Computed values

| formula | system | functional | remark | adsorbate-induced vacuum level shift relative to the adsorbate-free surface [eV] |
|---|---|---|---|---|
| (101) face of alpha-cristobalite SiO2 carrying 4.9 hydroxyls per square nanometre as single silanols | intact adsorbed ZrF4, adsorption density 0.61 nm⁻² | r²SCAN on r²SCAN+rVV10 geometries | - | 0.52 |
| clean α-Al2O3(0001) | intact adsorbed HNMe2, adsorption density 0.73 nm⁻² | r²SCAN on r²SCAN+rVV10 geometries | - | -0.73 |
| pristine p(2×2)-reconstructed Si(100) with buckled dimers | intact adsorbed NH3, adsorption density 0.85 nm⁻² | r²SCAN on r²SCAN+rVV10 geometries | - | -0.85 |
| hydroxylated m-HfO2(-111) with terminal and bridging OH coverages of 2.3 and 2.3 nm⁻² | intact adsorbed HF, adsorption density 0.76 nm⁻² | r²SCAN on r²SCAN+rVV10 geometries | at best metastable, as a reacted form is lower | 0.11 |